First-principles data

r2SCAN meta-GGA predicts that Sr2CuO3 (Immm, #71) (+2.4% biaxial strain parallel to (001)) has a minimum optical phonon frequency ω_min at the Γ point (imaginary modes negative) of 117.3 cm^-1. TPSS predicts that LaY3C8 (Immm, #71) (remark: doubtful: it includes the strain energy of another functional's geometry) has a heat of formation of -0.41 eV per atom. DFT (PBEsol) predicts that Fr6O2IBr (P-6m2, #187) has a volume per atom of 39.9 Å³ per atom. WC predicts that MoWV8 (P-1, #2) has a density of states within about 0.4 eV of the Fermi energy of 1.364 states/eV per atom.